DFT results

Within HSE06, substitutional chromium on the tungsten site in 2H-WS2 (remark: unreliable, as a larger cell changes the relaxation energy greatly; this method missed its lab check on levels) is found to have an average phonon energy ⟨ħω⟩ for hole trapping at a defect of charge -1 of 24 meV.